## Si (space group Fd-3m), Ni_i at the Lomer dislocation, Burgers vector 1/2⟨110⟩, line along ⟨110⟩, glide plane (001), core structure: 5/7 ring, one defect per 15.4 Å of line
HSE06 on r2SCAN geometries results
remark: the same calculation in r2SCAN missed its lab check; the crystal between the cell's cores is strongly sheared
dislocation binding energy for a Fermi level 0.23 eV above the valence band maximum, positive if attractive: 0.42 eV
dislocation binding energy for a Fermi level 0.93 eV above the valence band maximum, positive if attractive: 0.42 eV